DFT results

amorphous InGaZnO4 of low density (5.24 g/cm³), O atom (bonded to 2 In, 1 Ga and 1 Zn; to 2 In and 1 Zn without the defect; 3.40 Å from the defect) at an O vacancy (charge +2; the missing O was bonded to 1 In, 1 Ga and 1 Zn; nearest metals Zn at 2.2 Å, Ga at 3.0 Å, Zn at 3.4 Å, In at 3.4 Å and Zn at 3.4 Å) / r2SCAN (remark: such values missed their lab check; a learned potential made the glass; the structure isn't a minimum in HSE06; includes a lasting rearrangement of the glass) / C_Q(¹⁷O): 5.69 MHz / EFG asymmetry parameter η: 0.12